The Al_{Hf}-Zr_{Hf} associate in monoclinic HfO2 (charge state -1) was studied in DFT-r2SCAN (remark: such values missed their lab check, which had only other elements), where its initial-state Hf 4f core-level shift ΔEB with respect to the perfect crystal for the atom at 2.8 Å from the defect centre equals -0.38 eV, its initial-state Hf 4f core-level shift ΔEB with respect to the perfect crystal for the atom at 3.0 Å from the defect centre equals -0.29 eV and its initial-state Hf 4f core-level shift ΔEB with respect to the perfect crystal for the atom at 4.6 Å from the defect centre equals -0.37 eV.